triclinic intermetallic Ti$_{2}$Ta$_{4}$Nb (P$\bar{1}$) | DFT (r2SCAN) | width of the hyperbolic region 0.00 eV | average interband ε₂ between 800 and 2500 nm 56
orthorhombic intermetallic La$_{2}$Zn$_{5}$Al$_{3}$ (Ibam) | DFT (r2SCAN) | mean La Bader volume 23.2 Å3 | mean Zn Bader volume 21.1 Å3 | mean Al Bader volume 15.3 Å3
orthorhombic Zr$_{3}$Pd$_{4}$Si$_{4}$ (zirconium palladium silicide) (Immm) | DFT (r2SCAN) | E$_{form}$ -0.94 eV per atom
cubic intermetallic Mg$_{2}$NbIr (F$\bar{4}$3m) | DFT (r2SCAN) | E$_{form}$ -0.33 eV per atom
orthorhombic Nb$_{14}$WSb (niobium tungsten antimonide) (Cmmm) | DFT (r2SCAN) | 400–700 nm absorption cross section per volume of a sphere in water in the small-particle limit 13 μm²/μm³ | 700–1350 nm absorption cross section per volume of a sphere in water in the small-particle limit 3.7 μm²/μm³
LaY5N6 (C2/m) | DFT (r2SCAN) | B/G 1.42 | longitudinal sound velocity 7.19 km/s | transverse sound velocity 4.33 km/s | average sound velocity 4.79 km/s | T$_{D}$ 574 K | minimum lattice thermal conductivity κ$_{min}$ 1.4 W/m-K
Co2ZnSn4 (R-3m) | DFT (r2SCAN) | compression modulus 96 GPa
SrCdP2O7 (P21/c) | DFT (r2SCAN) | P–O nearest-neighbor distance 1.51 Å | Cd–O nearest-neighbor distance 2.18 Å | Sr–O nearest-neighbor distance 2.55 Å
CsPb (I41/acd) | hybrid DFT (HSE06) | computed minimum direct energy gap 0.86 eV | computed E$_{g}$ (with SOC) 0.79 eV | computed direct band gap with SOC 0.79 eV
tetragonal Ba$_{2}$RuIrSi$_{2}$ (barium ruthenium iridium silicide) (P$\bar{4}$m2) | r2SCAN+rVV10 | compression modulus 33 GPa
PtTeSe4 (C2/m) | r2SCAN+rVV10 | effective mass of holes in the b direction 0.27 m₀ | hole effective mass at 5° from the a axis 0.62 m₀ | hole effective mass at 5 degrees from the direction perpendicular to the ab plane 2.0 m₀
tetragonal intermetallic La$_{2}$RhPd$_{3}$Al$_{4}$ (P$\bar{4}$m2) | DFT (r2SCAN) | occupation n_4d per Pd atom 9.3 | DOS-weighted average of E − E$_{F}$ over occupied Pd 4d states -3.78 eV | occupation n_3p per Al atom 2.0 | DOS-weighted average of E − E$_{F}$ over occupied Al 3p states -2.74 eV